{"formula": "AlZnON", "sg": "Pmc2_1, #26", "xc": "r²SCAN", "field gradient Vzz (N) [×10²¹ V/m²]": 1.26, "field gradient's asymmetry (N)": 0.51, "quadrupole coupling size (N) [MHz]": 0.621, "highest NQR line (N) [MHz]": 0.545}
{"formula": "USe2Cl2", "sg": "C2/m, #12", "xc": "r2SCAN+rVV10", "net moment [μB per atom]": 0.00}
{"formula": "YCu4Au8", "sg": "I4/mmm", "xc": "r²SCAN", "mean interband ε2 from 800 to 2500 nm": 58}
{"formula": "Au2K8OSe", "sg": "Cmmm, #65", "xc": "r²SCAN", "states at the Fermi level per eV per atom of its element (Au 5d)": 0.006, "states at the Fermi level per eV per atom of its element (O 2p)": 0.12, "states at the Fermi level per eV per atom of its element (Se 4p)": 0.17}
{"formula": "barium aluminum selenide BaAl4Se7", "sg": "Pc, #7", "xc": "r2SCAN+rVV10", "shear modulus [GPa]": 17.7, "Young's modulus [GPa]": 45.5, "Poisson ratio": 0.29, "density [g/cm³]": 4.22, "hydrostatic bulk modulus [GPa]": 35.0, "universal anisotropy index": 0.88}
{"formula": "yttrium cobalt boride YCoB2", "sg": "Pnma, #62", "xc": "r²SCAN", "mean electron mass [electron masses]": 2.50}
{"formula": "ordered RhIn0.2Ga0.8", "sg": "P4/mmm, #123", "xc": "r²SCAN", "plasma frequency [eV]": 4.79, "rms Fermi velocity [×10⁵ m/s]": 6.94, "resistivity times mean free path [×10⁻¹⁶ Ω m²]": 17.3, "lowest plasma frequency [eV]": 4.65, "highest plasma frequency [eV]": 4.85, "resistivity times mean free path along best axis [×10⁻¹⁶ Ω m²]": 17.1}
{"formula": "NaSF5", "sg": "Pnma, #62", "xc": "r2SCAN shifted to the HSE06 gap", "onset of direct absorption at 1 per μm [eV]": 7.06, "calculated onset above band gap [eV]": 0.01, "onset of direct absorption at 10 per μm [eV]": 7.12, "direct absorption at 589 nm [per μm]": 0.00, "efficiency of an ideal solar cell 0.5 μm thick by direct absorption [%]": 0.0}
{"formula": "Ti2Rh5Al", "sg": "Pbam", "xc": "r²SCAN", "mean Bader charge (Ti) [e]": 1.55, "mean Bader charge (Rh) [e]": -1.02, "mean Bader charge (Al) [e]": 1.98}
{"formula": "GdSeBr", "sg": "Pmmn, #59", "xc": "r2SCAN+rVV10", "energy above hull [meV/atom]": 19, "cohesive energy [eV/atom]": 4.95, "density [g/cm³]": 5.58}
{"formula": "intermetallic V2FePt9", "sg": "P4/mmm, #123", "xc": "r²SCAN", "largest spin moment within a sphere [μB]": 3.61}
{"formula": "ordered BaGa3.5Al0.5", "sg": "P-4m2, #115", "xc": "r²SCAN", "reflectance (450 nm) [%]": 64, "reflectance (550 nm) [%]": 58, "reflectance (633 nm) [%]": 58, "reflectance (650 nm) [%]": 57}
{"formula": "ZnGeF6", "sg": "Fm-3m", "xc": "r²SCAN", "gap slope with pressure [meV/GPa]": 20.3, "calculated gap slope with log volume [eV]": -2.03, "calculated least direct gap slope with log volume [eV]": -2.03, "hydrostatic bulk modulus [GPa]": 99.8}
{"formula": "Sc5As2Te2", "sg": "Cmce, #64", "xc": "r²SCAN", "net moment [μB per atom]": 0.00}
{"formula": "Tl2Hg2PdCl8", "sg": "C2/m", "xc": "r2SCAN+rVV10", "bulk over shear modulus": 2.24, "longitudinal sound speed [km/s]": 2.42, "transverse sound speed [km/s]": 1.28, "mean sound speed [km/s]": 1.43, "Debye temperature [K]": 144, "minimum lattice thermal conductivity [W/(m K)]": 0.32}
{"formula": "PbAgBrCl2", "sg": "P2_1/m, #11", "xc": "r2SCAN+rVV10", "hole mass (along b) [m_e]": 2.0, "hole mass (normal to the bc plane) [m_e]": 3.0, "hole mass (along c) [m_e]": 7.1}
{"formula": "SrCaNiGa", "sg": "R3m", "xc": "r2SCAN+rVV10", "states at the Fermi level per eV per atom of its element (Sr 4d)": 0.67, "states at the Fermi level per eV per atom of its element (Ca 3d)": 0.49, "states at the Fermi level per eV per atom of its element (Ni 3d)": 0.56, "states at the Fermi level per eV per atom of its element (Ga 4s)": 0.050, "states at the Fermi level per eV per atom of its element (Ga 4p)": 1.09}
{"formula": "intermetallic ZrRu4Al3", "sg": "P4/mmm, #123", "xc": "r²SCAN", "absorption of a small sphere in water (400 to 700 nm) [μm²/μm³]": 13, "absorption of a small sphere in water (700 to 1350 nm) [μm²/μm³]": 9.1}
{"formula": "Zr2NbPt", "sg": "Ama2", "xc": "r²SCAN", "electrons per atom (filled shells, Zr 4d)": 3.1, "band centre from the Fermi level (filled shells, Zr 4d) [eV]": -1.72, "electrons per atom (filled shells, Nb 4d)": 4.2, "band centre from the Fermi level (filled shells, Nb 4d) [eV]": -1.66, "electrons per atom (filled shells, Pt 5d)": 8.8, "band centre from the Fermi level (filled shells, Pt 5d) [eV]": -3.83}
{"formula": "intermetallic ZrTaSn", "sg": "I4/mmm, #139", "xc": "r²SCAN", "mean Bader basin volume (Zr) [Å³]": 16.7, "mean Bader basin volume (Ta) [Å³]": 19.1, "mean Bader basin volume (Sn) [Å³]": 27.7}
{"formula": "Hf2Pt9Sb", "sg": "P4/mmm", "xc": "r²SCAN", "volume [Å³ per atom]": 16.3}
{"formula": "jacutingaite (Pt2HgSe3)", "xc": "r²SCAN", "states at the Fermi level [per eV per atom]": 0.12}
{"formula": "LaNi4Pt", "sg": "Cmmm", "xc": "r²SCAN", "mean Bader basin volume (La) [Å³]": 19.1, "mean Bader basin volume (Ni) [Å³]": 12.4, "mean Bader basin volume (Pt) [Å³]": 20.5}
{"formula": "calcium lanthanum oxide CaLa2O2", "sg": "I4/mmm, #139", "xc": "r2SCAN+rVV10", "absorption of a small sphere in water (400 to 700 nm) [μm²/μm³]": 31, "absorption of a small sphere in water (700 to 1350 nm) [μm²/μm³]": 24}